Task: estimate the r²SCAN result for BiCuO2 (space group Immm).
Answer: electrons per atom (filled shells, O 2p) 5.1 and band centre from the valence band top (filled shells, O 2p) -3.95 eV

Q: What does r²SCAN give for Cu₂NiCa₂ (space group No. 71)?
A: The theoretical band gap is 0.0 eV.

Task: estimate the r2SCAN+U result for ZnV₂O₁₀P₂ (space group No. 43).
Answer: net moment 0.1 μB per atom

Task: estimate the r²SCAN result for FeHfB₄ (space group No. 55).
Answer: volume 9 Å³ per atom

Task: estimate the r²SCAN result for Zn₃Ni₂₀B₆ (space group No. 225).
Answer: mean Bader charge (Ni) 0.02 e, mean Bader charge (Zn) 0.46 e and mean Bader charge (B) -0.30 e

Q: What does r2SCAN+rVV10 give for CaRb₆Cl₈ (space group No. 148)?
A: The quadrupole coupling size (Ca) is 0.124 MHz and the highest NQR line (Ca) is 0.027 MHz.

Task: estimate the r²SCAN result for Pd₂Ni₃V (space group No. 65).
Answer: unscreened plasma energy of free electrons 3.61 eV, least unscreened plasma energy over polarisations 3.09 eV, plasmonic quality −ε1/ε2 at 633 nm 0.47, sunlight absorbed by an opaque piece 29 %, daylight through a 10 nm film 11 % and width of hyperbolic range 0.00 eV

Q: What does r²SCAN give for Ta₂LaBa₃O₉ (space group No. 164)?
A: The wavelength (dip in reflectance) is 690 nm and the reflectance (dip in reflectance) is 3 %.

Task: estimate the r²SCAN result for IrFe₅ (space group No. 65).
Answer: site moments (Ir) 0.77 μB

Task: estimate the r²SCAN result for Ni6AuZn2 (space group C2/m).
Answer: states at the Fermi level per eV per atom of its element (Ni 3d) 1.18, states at the Fermi level per eV per atom of its element (Au 5d) 0.23 and states at the Fermi level per eV per atom of its element (Zn 3d) 0.013

Task: estimate the r²SCAN result for Zn₄AuCa₂Si₃ (space group No. 115).
Answer: mean interband ε2 from 800 to 2500 nm 17

Q: What does r2SCAN+rVV10 give for Bi2ZnSe4 (space group C2/m)?
A: The band centre from the valence band top (filled shells, Se 4p) is -2.32 eV.

Q: What does r²SCAN give for TiTaNi3 (space group C2/m)?
A: The net moment is 0.0 μB per atom.

Task: estimate the r²SCAN result for Ti2ZnIn (space group P4/mmm).
Answer: interband ε2 (0.5 eV) 27, interband ε2 (0.75 eV) 26, interband ε2 (1 eV) 30, interband ε2 (1.25 eV) 29, interband ε2 (1.5 eV) 24 and interband ε2 (2 eV) 18

Task: estimate the r2SCAN+rVV10 result for GaHSe (space group No. 8).
Answer: band centre from the valence band top (filled shells, Se 4p) -2.62 eV

Q: What does r²SCAN give for Pt₃PdCa₂Si₄ (space group No. 115)?
A: The field gradient Vzz (Ca) is 1.18 ×10²¹ V/m², the field gradient's asymmetry (Ca) is 0.24, the quadrupole coupling size (Ca) is 1.17 MHz, the highest NQR line (Ca) is 0.248 MHz, the field gradient Vzz (Pd) is 5.80 ×10²¹ V/m² and the field gradient's asymmetry (Pd) is 0.00.

Task: estimate the r²SCAN result for KNaBi2Ti4O12 (space group Amm2).
Answer: electron density of states mass 3.2 m_e, effective density of conduction states at 300 K 1.4e+20 per cm³, distance to the next conduction band 0.07 eV, hole mass 1.6 m_e, hole density of states mass 3.9 m_e and effective density of valence states at 300 K 1.9e+20 per cm³

Task: estimate the r²SCAN result for Sc3InS (space group Pnma).
Answer: volume 21 Å³ per atom

Q: What does r²SCAN give for AlPd₄Si (space group No. 62)?
A: The colour CIELAB (L*) is 78, the colour CIELAB (a*) is -2, the colour CIELAB (b*) is 4 and the colour CIELAB (C*) is 5.

Task: estimate the r²SCAN result for Cu₃OF₅ (space group No. 2).
Answer: plasma frequency 0.52 eV, rms Fermi velocity 0.99 ×10⁵ m/s, resistivity times mean free path 227 ×10⁻¹⁶ Ω m², lowest plasma frequency 0.21 eV, highest plasma frequency 0.73 eV and resistivity times mean free path along best axis 137 ×10⁻¹⁶ Ω m²

Q: What does r2SCAN+rVV10 give for BiCa₂Rb₂P (space group No. 99)?
A: The electron density of states mass is 0.24 m_e, the effective density of conduction states at 300 K is 2.9e+18 per cm³, the distance to the next conduction band is 0.82 eV, the hole mass is 1.9 m_e, the hole density of states mass is 12 m_e and the effective density of valence states at 300 K is 1e+21 per cm³.

Task: estimate the r2SCAN+rVV10 result for InSiTe (space group R-3m).
Answer: electron mass (in the ab plane) 0.11 m_e and electron mass (along c) 7.1 m_e

Task: estimate the r²SCAN result for V3P (space group I-4).
Answer: energy of formation -0.7 eV per atom

Task: estimate the r²SCAN result for AmTeO₅ (space group No. 2).
Answer: electron mass (at 16° from a) 15 m_e and electron mass (at 20° from [1−10]) 35 m_e